First-principles data

Formula; Symmetry; System; Functional; Remark; Result
the gas-phase reaction LiEt → LiH + C2H4; -; -; transition-state theory on CCSD(T)//PBE0-D3(BJ); "not checked against measurements; the saddle lies below the separated products"; "log10 of the first-order rate coefficient at the high-pressure limit, in s⁻¹, at 200 °C 3.8; log10 of the first-order rate coefficient at the high-pressure limit, in s⁻¹, at 300 °C 5.4; log10 of the first-order rate coefficient at the high-pressure limit, in s⁻¹, at 400 °C 6.5"
gas-phase ion-pair formation e⁻ + nBuNH2 → CH3CH2CH2CHNH2⁺ + H⁻ + e⁻; -; parent molecule: butylamine; r2SCAN-D4//ωB97X-D3(BJ); not checked against measurements; 0 K thermochemical threshold energy 8.57 eV
the reaction MoHOCl3* + H* → MoOCl3* + H2* on Mo(110); -; -; harmonic transition-state theory on optB88-vdW//rev-vdW-DF2; "the same calculation in rev-vdW-DF2 missed its lab check on barriers; only an estimate, as no saddle converged"; "log10(k_f/s⁻¹) at 200 °C, per site at unit coverages 4.8; log10(k_f/s⁻¹) at 300 °C, per site at unit coverages 6.5; log10(k_f/s⁻¹) at 400 °C, per site at unit coverages 7.8; log10 of the reverse rate constant in s⁻¹ at 300 °C, per site at unit coverages 10.1"
elementary step AlH(CH₃)₂Cl* + ScCl₂* → AlH(CH₃)Cl* + Sc(CH₃)Cl₂* on Al/Sc-terminated Al₃Sc(111); -; -; r2SCAN+rVV10//rev-vdW-DF2; this method puts whole depositions too far uphill; reaction energy for separately adsorbed reactants and products -0.08 eV
transition state of the gas-phase ligand exchange Ir(acac)(CO)2 + AlI3 → IrI(CO)2 + Al(acac)I2; -; "singlet path, step 1 of 2; acac: acetylacetonate"; ωB97X-D3(BJ); -; "modulus of the imaginary frequency ω‡ 44 cm^-1; net Hirshfeld charge on the first reactant moiety 0.18 e"
amorphous InGaZnO4 of low density (5.24 g/cm³); -; "O atom (bonded to 1 In and 2 Ga; 3.39 Å from the defect) at an O vacancy (charge +2; the missing O was bonded to 2 Ga and 1 Zn; nearest metals Zn at 2.3 Å, Ga at 2.5 Å, Ga at 2.7 Å, In at 3.3 Å and Ga at 3.8 Å)"; r2SCAN meta-GGA; "such values missed their lab check; a learned potential made the glass; includes a lasting rearrangement of the glass"; "¹⁷O quadrupolar coupling constant C_Q 3.71 MHz; quadrupole asymmetry parameter η 0.79"
Si-C bond breaking by aqueous F⁻ etchant on SiC or SiCO (both represented by the Si(OH)F₂-CH₂SiH₃ cluster); -; 3 further explicit waters, etchant at 1 mol/L, associative path; DLPNO-CCSD(T)/CBS//B3LYP-D4 plus ωB97M-V/SMD solvation; this method missed its lab check; "overall free-energy barrier ΔG‡ (25 °C, largest climb from the reactants or any earlier minimum) 148.2 kJ/mol; log10 of the reaction rate per bond in 1/s from the Eyring equation at 25 °C with 1 M etchant -13.2"
amorphous Ga-Zn oxide (Ga:Zn = 1:1); -; "Ga atom (bonded to 4 O; 3.68 Å from the defect) at an O vacancy holding two H (charge 0; as two H on metals; the missing O was bonded to 2 Ga and 1 Zn; nearest metals Ga at 1.8 Å, Zn at 1.9 Å, Ga at 2.2 Å, Zn at 3.2 Å and Ga at 3.2 Å)"; r2SCAN meta-GGA; "not checked against measurements; a learned potential made the glass; with the core hole its sign may differ"; "initial-state contribution to the Ga 1s binding energy shift from the average over Ga atoms in the defect-free film 0.01 eV; initial-state Ga 1s core-level shift (CLS) from the same atom's binding energy in the pristine structure -0.09 eV"
dissociation of adsorbed SiF into adsorbed F and Si on Ir(111); -; -; harmonic transition-state theory on optB88-vdW//rev-vdW-DF2; the same calculation in rev-vdW-DF2 missed its lab check on barriers; "log10 of the forward rate constant in s⁻¹ at 200 °C -8.2; log10 of the forward rate constant in s⁻¹ at 300 °C -4.5; log10 of the forward rate constant in s⁻¹ at 400 °C -1.9; log10 of the reverse rate constant in s⁻¹ at 300 °C, per site at unit coverages 12.1"
bixbyite diindium trioxide; No. 206; Y-for-In substitution, charge 0, on the In site with 6 O at 2.13 to 2.23 Å; r2SCAN meta-GGA; -; net Bader charge of one indium atom located 5.1 Å from the centre of the defect 1.93 e
zirconium(IV) oxide; No. 137; Al-for-Zr substitution; r2SCAN meta-GGA; a lower state may be missing; no. of unpaired electrons for defect charge +3 0.0
amorphous ternary oxide containing indium and gallium in a mole ratio of 1 to 5; -; "O atom (bonded to 2 In and 1 Ga; 3.59 Å from the defect) at interstitial H (charge -1; as a hydroxyl; nearest metals Ga at 2.5 Å, Ga at 2.5 Å, Ga at 2.7 Å, Ga at 3.0 Å and Ga at 3.1 Å)"; LAK on r2SCAN geometries; "such values missed their lab check; a learned potential made the glass; metals trap two of the electrons, and in HSE06 such forms are almost never as stable as charge +1; includes a lasting rearrangement of the glass"; ¹⁷O quadrupolar coupling constant C_Q 4.61 MHz
initially bare AlN(10-10), after adsorbing 19.4 F per nm²; -; 0.93 nm² cell; r2SCAN+rVV10; "a rebuilt layer, which a real surface needn't reach; from a provisional projection"; "average ICOHP of the F-Al bonds for added F coordinated to 2 Al -5.02 eV; mean F-Al bond order (ICOBI) for added F bonded to 2 Al 0.37"
the aqueous cleavage of the Si-O bond of Si(OH)-O at a corner of the prism Si6O9, on the edge between its two triangles, whose other corners bear H (a cluster model of SiO2) by F⁻; -; 3 further explicit waters, etchant at 1 mol/L, associative path; PBE0-D3(BJ)/SMD//B3LYP-D4; this method missed its lab check; "Gibbs free energy of association of the separated reactants into the reactant complex at 25 °C 11.5 kJ/mol; Gibbs free energy of the first transition state (Si-F bond formation) relative to the separated reactants at 25 °C 44.2 kJ/mol; free energy ΔG of the reaction intermediate referenced to infinitely separated reactants (adduct, 25 °C) 19.1 kJ/mol; ΔG(isolated reactants → transition state 2) for cleavage of the Si–O bond at 25 °C 63.4 kJ/mol; ΔG(separated reactants → product complex) at 25 °C 13.0 kJ/mol"
the reaction CH3CH(CH2)CH3* → CH3C(CH2)CH3* + H* on Al-terminated γ-TiAl(110); -; -; rev-vdW-DF2; -; "breaking C-H bond distance at the TS 1.60 Å; absolute value of the transition-state imaginary frequency, frozen slab 955 cm^-1; transition-state net Bader charge of the adsorbate -0.89 e; E_ZPE(TS) − E_ZPE(IS) -0.17 eV"
(Y,Sc):Hf₀.₅Zr₀.₅O₂, tetragonal P42/nmc, 6.25% Y plus 6.25% Sc cation-site substitution with compensating vacancies on 3.12% of O sites; -; stress-free, one quasi-random Hf14Zr14Y2Sc2O62 cell; r2SCAN meta-GGA; "the same calculation in r2SCAN+rVV10 missed its lab check; the tetragonal cell is distorted, and is tetragonal only on average"; "average low-frequency dielectric constant at constant strain 35.5; lowest principal clamped static permittivity ε^S 21.7; intermediate principal static dielectric constant (strain-clamped) 37.3; highest principal static k value at fixed strain 47.5"
Y,Ge-codoped polar orthorhombic (Pca2_1) HfO₂ with Y on 12.5% and Ge on 6.25% of the cation sites and compensating vacancies on 3.12% of the O sites; -; stress-free, one quasi-random Hf26Y4Ge2O62 cell; HSE06 on r2SCAN+rVV10 geometries; not checked against measurements; theoretical band gap (counting any defect levels) 5.38 eV
hafnium zirconate; No. 65; Si-for-Hf substitution, in the growth that favours it most, with chemical potentials relative to the elements of -7.11 eV for Si and -9.21 eV for Hf; r2SCAN with HSE06 band edges; "the host itself is unstable; the chemical potentials are unsure; not checked against measurements"; "ΔE_f(q = +3) with the Fermi energy at the VBM 0.67 eV; ΔE_f(q = 0) with the Fermi energy at the VBM 2.39 eV; ΔE_f(q = -2) with the Fermi energy at the VBM 12.03 eV; defect formation enthalpy with the Fermi energy at midgap 2.39 eV"
dissociative electron attachment to gas-phase AlHI₂ yielding AlHI⁻ + I; -; -; B2GP-PLYP-D3(BJ)//ωB97X-D3(BJ); not checked against measurements; 0 K thermochemical threshold energy 1.70 eV
solution-phase oxidation by HO₂⁻ of the Ge–Si linkage in GeH(GeH₃)₂–SiH₃ (a cluster mimicking SiGe, with water as solvent); -; 3 further explicit waters, etchant at 1 mol/L, multistep oxidation; r2SCAN-D4/SMD//B3LYP-D4; "this method missed its lab check; the vibrations don't confirm a saddle"; ΔG(isolated reactants → transition state 2) for cleavage of the Ge–Si bond at 25 °C 34.4 kJ/mol
silicon dangling bond (three carbon neighbors) with added hydrogen near the interface between SiO₂ and the polar faces of 4H-SiC; -; 0.8 Å into the 4H-SiC from interface 1, the Si face, (0001), of 4H-SiC against SiO2; r2SCAN meta-GGA; "one site in one model; shallow levels aren't counted; a lower structure may be missing"; charge state of lowest formation energy for E_F from E_v to E_c of 4H-SiC 0.00 e
4H-carborundum; No. 186; Co interstitial, 4H polytype, charge +1, spin 1, about C3v symmetry, nucleus: Si with 4 C at 1.86 to 1.93 Å and 1 Co at 2.52 Å, 2.52 Å from the atom with the most spin, mean of 3 alike; r2SCAN on HSE06 geometries; -; integrated spin magnetization in the atom's Voronoi volume 0.002 electrons
cyclo[C(CH₂CH₃)(SiCl₃)CHCHCHCH](ads) on NiSi(111), Ni/Si-terminated; -; -; r2SCAN+rVV10//rev-vdW-DF2; the same calculation in rev-vdW-DF2 missed its lab check; "ΔE_ads (negative for stable adsorption) -2.09 eV; energy of formation from CH₄(g), SiH₄(g), HCl(g) and H₂(g) 3.38 eV"
InAs (F-43m) with a substitutional germanium concentration of 1.1×10²¹ cm⁻³ (6.25% of the indium sublattice); -; periodic array of neutral dopants, at the undoped r2SCAN+rVV10 lattice, no spin-orbit coupling; TASK on r2SCAN geometries; not checked against measurements; "electron Fermi energy (E_F − E_c) from the unperturbed host band structure at the same carrier concentration 1.391 eV; D(E_F) for rigid bands of the pure host at matched electron density 5.5e+21 per eV per cm³"
amorphous In-Ga oxide (In:Ga = 3:1); -; "Ga atom (with a share of the trapped electrons; neighbours O at 1.83, 1.88 and 2.03 Å; nearest metal In at 2.70 Å; 2.69 Å from the defect) at an O vacancy holding one H (charge -1; as H on metal; the missing O was bonded to 1 In and 2 Ga; nearest metals Ga at 1.8 Å, In at 2.0 Å, Ga at 2.7 Å, Ga at 3.0 Å and Ga at 3.5 Å)"; HSE06 on r2SCAN geometries; "such values missed their lab check; a learned potential made the glass; it may ionize in a larger cell; metals trap two of the electrons, and in HSE06 such forms are almost never as stable as charge +1"; "⁷¹Ga C_Q 23.3 MHz; quadrupole asymmetry parameter η 0.42"
gas-phase oxidative addition of HCl to IrH(CO)₃ to form IrH₂Cl(CO)₃; -; -; ωB97X-D3(BJ); -; "interatomic distance of the former Cl–H bond in the product 2.91 Å; Mayer bond order of the broken Cl-H bond in the product 0.00; r(Ir–Cl) for the bond formed in the product 2.43 Å; Ir-Cl Mayer BO (bond formed, product) 0.61; r(Ir–H) for the bond formed in the product 1.61 Å; Ir-H Mayer BO (bond formed, product) 0.78"
OSG network (SiCOH) of composition Si₃₀C₁₀O₅₅H₃₀ with a third as many CH3 groups as silicon atoms; -; one NO molecule, at one cell's bottleneck, centred 1.45 Å from the nearest atom of the undisturbed glass, closest contact N to H 2.37 Å; r2SCAN+rVV10; "not checked against measurements; the glass is a bond-switching model; the search can miss sites where the gas takes an electron or reacts"; "E_TS − E_gas for permeation (TS: highest point of the easiest path through the glass, gas: free-gas reference state) 0.33 eV; zero-point contribution to the permeation barrier 0.04 eV"
AlCl3 adsorbed on hydroxylated MgO(111), with 13.1 bridging OH per nm²; -; coverage 1.09 per nm², intact; ωB97M-V//r2SCAN+rVV10; not checked against measurements; adsorption energy relative to ½ Al₂Cl₆ -2.26 eV
bare TiN(111), ending in Ti; -; -; rev-vdW-DF2; -; E_vac − E_F 4.71 eV
the aqueous cleavage of the Si-O bond of Si(OSiH3)2(OH)-OH (a cluster model of SiO2) by F⁻; -; 3 further explicit waters, etchant at 1 mol/L, associative path; r2SCAN-D4/SMD//B3LYP-D4; "this method missed its lab check; the change with temperature is unreliable"; log10 of the reaction rate per bond in 1/s from the Eyring equation at 80 °C with 1 M etchant -0.4
bare CoSi₂(111) slab whose topmost trilayer is Si–Co–Si; -; "surface Co atom (bonded to 7 Si, and to S of the adsorbate; 0.5 Å below the adsorbate-free surface's top heavy atom) beside reacted H2S (split into SH (on Co and Si) and H (on Co)), coverage 0.91 per nm²"; PBEsol ΔSCF on r2SCAN+rVV10 geometries; "its lab check passed, but had no case like this; other products may be lower"; ΔE_B(Co 2p3/2) relative to the substrate line -0.17 eV
Ru(0001)-(2×2) with 0.25 ML of O in hcp sites; -; intact adsorbed BuNH2, coverage 0.99 per nm²; r2SCAN on r2SCAN+rVV10 geometries; -; work function (WF) of the surface with the adsorbed species 4.22 eV